crystal & space group & case & method & remark & result \\
\hline
Heusler TiRu2Al & No. 225 & (110)-oriented surface, 12.8 Å slab & r2SCAN+SOC & - & density of states within about 0.2 eV of the Fermi level 0.668 states/eV per atom \\
Ta1 W1 & No. 221 & (110)-oriented surface, 13.8 Å slab & DFT-PBE & - & density of states within about 0.2 eV of the Fermi level 0.832 states/eV per atom \\
Ir1 Mn3 & No. 194 & (10-10)-oriented surface, 8.8 Å slab & DFT (LDA) & doubtful & work function 4.77 eV \\
C1 Co2 & No. 58 & (100)-oriented surface, 6.5 Å slab & DFT (r2SCAN) & - & density of states within about 0.2 eV of the Fermi level 0.666 states/eV per atom; spin polarisation near the Fermi level -60.65 %; largest spin moment on one atom 1.313 μB \\
Ga1 In1 S2 & No. 186 & - & DFT (r2SCAN) & - & hole mass (harmonic mean over directions) 0.359 m_e \\
Cu3 In2 O6 Y1 & No. 12 & - & DFT-PBEsol & - & theoretical smallest direct gap 1.115 eV \\
N1 Ti1 Zr1 & No. 31 & (100)-oriented surface, 4.8 Å slab & DFT-PBE & - & density of states within about 0.2 eV of the Fermi level 1.021 states/eV per atom \\
Be3 Cd3 S5 Se1 & No. 156 & neutral V_Be center (site 3 of 3), 36-site supercell & hybrid DFT (HSE06) & doubtful & net spin moment of the cell 2 μB \\
Mg1 O2 Zn1 & No. 166 & (11-20)-oriented surface, 4.5 Å slab & DFT (r2SCAN) & - & ionization potential 4.53 eV \\
Hg3Se2Te & Imm2 & (010) surface, 13.6 Å film & SevenNet-l3i5 (machine-learned potential) & - & surface energy 0.14 J/m² \\
Hg2 S1 Se2 Zn1 & No. 8 & (010)-oriented surface, 8.5 Å slab & DFT-PBE & - & theoretical smallest direct gap 0.925 eV \\
VCl3 & - & sheet & DFT (r2SCAN) & - & net moment 0.50 μB per atom \\
Co1 Ni1 Pd1 & No. 107 & (110)-oriented surface, 3.7 Å slab & DFT-PBEsol & - & density of states within about 0.2 eV of the Fermi level 1.381 states/eV per atom; spin polarisation near the Fermi level -73.46 %; largest spin moment on one atom 1.982 μB \\
Fe1 Ga2 Pt1 & No. 123 & (110)-oriented surface, 10.5 Å slab & PW91 & doubtful & work function 4.77 eV \\
Ge1 Ru1 & No. 221 & (110)-oriented surface, 10.6 Å slab & DFT-PBEsol & - & mean distance to the nearest neighbour 2.544 Å; distance between the film's outermost nuclei 8.704 Å; shortest distance between two atoms 2.488 Å \\
Ge2AsP & Cm & sheet, 1 layer & PBE+D3(BJ) & - & energy of formation 0.08 eV per atom \\